Calculated properties

According to r2SCAN-D4//ωB97X-D3(BJ), the gas-phase DEA channel SiCl2(NH2)2 + e⁻ → SiCl2(NH2)⁻ + NH2 (remark: not checked against measurements) has a thermochemical threshold energy at 0 K of 2.43 eV.